DFT results

crystal & space group & case & theory & remark & specific surface energy [J/m2] \\
\hline
(0 1 0) HoScPd surface & Pnma, #62 & - & r2SCAN & - & 1.3 \\
(3 3 1) NiAlSi surface & F$\bar{4}$3m, #216 & non-spin-polarized & r2SCAN & - & 1.8 \\
(2 1 0) Ra$_2$YBiO$_6$ surface & Fm$\bar{3}$m, #225 & - & r2SCAN & - & 1.4 \\
(2 2 1) USi$_3$ surface & Pm$\bar{3}$m, #221 & - & r2SCAN & - & 1.4 \\
(0 1 0) Cs$_3$Ag surface & Cmcm, #63 & - & r2SCAN & - & 0.1 \\
Si2TeS3 & C2 & (11-2) surface & r2SCAN+rVV10 & - & 0.7 \\
(0 0 1) Cu$_2$Hg$_3$Ga$_2$S$_2$Cl$_6$ surface & P$\bar{1}$, #2 & - & r2SCAN & - & 0.0 \\
Sb5Te4 & P-3m1 & (10-13) surface & r2SCAN+rVV10 & - & 0.4 \\
GaSi4As & P63mc & (11-21) surface & r2SCAN+rVV10 & may be polar & 1.4 \\
(10$\bar{1}$7) Pd$_2$Pb$_5$Te$_2$ surface & R$\bar{3}$m, #166 & - & r2SCAN+rVV10 & - & 0.5 \\
(0 0 1) KIn$_2$PTe$_2$ surface & P$\bar{4}$m2, #115 & - & r2SCAN+rVV10 & may be polar & 0.6 \\
(0 1 0) V$_4$C$_3$ surface & Cmmm, #65 & - & PBEsol & - & 2.4 \\
(0001) CsNi$_2$CoO$_6$ surface & P$\bar{3}$1m, #162 & non-spin-polarized & r2SCAN+U & may be polar & 1.0 \\
(0 0 1) Li$_5$Ni$_4$GaTi$_2$O$_{12}$ surface & C2, #5 & - & r2SCAN & - & 2.5 \\
(01$\bar{1}$5) InGaTe$_2$ surface & R3m, #160 & - & r2SCAN & may be polar & 0.4 \\
(0001) HgTaSe$_2$ surface & P$\bar{6}$m2, #187 & - & r2SCAN+rVV10 & - & 0.2 \\
(0 0 1) Mg$_4$InGa$_3$Sb$_4$Se$_4$ surface & Pm, #6 & - & r2SCAN+rVV10 & - & 0.5 \\
(2 1 0) Ge$_7$Te$_8$ surface & Fm$\bar{3}$m, #225 & - & r2SCAN & - & 0.2 \\
Cd5P2I4 & P31m & (2-1-12) surface & r2SCAN+rVV10 & perhaps lowered by a distortion & 0.4 \\
(1 0 1) Na$_2$NiF$_4$ surface & Pbam, #55 & - & r2SCAN & - & 0.6 \\
(2 1 2) CsCdTe$_2$ surface & P2$_1$/c, #14 & - & r2SCAN+rVV10 & perhaps lowered by a distortion & 0.2 \\
(1 1 $\bar{3}$) Cs$_4$Te$_3$S$_3$ surface & P2$_1$, #4 & - & r2SCAN+rVV10 & - & 0.3 \\
CoMn3N4 & C2/m & (101) surface & r2SCAN & - & 0.9 \\
(0001) LiCo$_3$Ni$_4$Si$_{14}$ surface & R3, #146 & non-spin-polarized & r2SCAN & - & 1.2 \\
LaAsO & P21/m & (11-1) surface & r2SCAN & - & 0.7 \\
(01$\bar{1}$2) Cs$_3$Hf$_3$Ge$_3$TaO$_{16}$ surface & R3m, #160 & - & r2SCAN & - & 0.8 \\
(3 1 0) SiCF$_8$ surface & P$\bar{4}$3m, #215 & - & r2SCAN+rVV10 & - & 0.0 \\
(1 1 $\bar{2}$) K$_2$PrSbS$_4$ surface & Cm, #8 & - & r2SCAN+rVV10 & perhaps lowered by a distortion & 0.4 \\
(1 1 0) Li$_3$Pd$_4$Al surface & Im$\bar{3}$m, #229 & - & PBEsol & - & 1.4 \\
(0 1 0) ScPtCd surface & Cmcm, #63 & - & r2SCAN & - & 1.2 \\
Nb3Ag & Cmmm & (001) surface & r2SCAN & - & 1.5 \\
rhombohedral barium hexafluorostannate (41-50) surface & R-3 & - & r2SCAN & - & 0.3 \\